Calculated properties

| Crystal | Case | Method | Remark | Bader effective charge of the P being attacked [e] | q_Bader(double-bond O) [e] | Bader effective charge of the attacking H atom from the molecule [e] | AIM charge on the hydrogen atom being transferred [e] |
|---|---|---|---|---|---|---|---|
| phosphosilicate glass with one P to eight Si (modelled as Si32P4O74) | reaction P=O + H2 → P(H)-OH of one molecule with one P=O bond, at one 1.45 Å bond picked for a low transition state, with the attacked P bonded to 4 O, and the double bond's O to 1 P, at the transition state | r2SCAN+rVV10 | the glass is a bond-switching model; other bonds change too; the highest of 2 saddles; a higher saddle may lie on the way | 3.80 | -1.40 | -0.56 | 0.49 |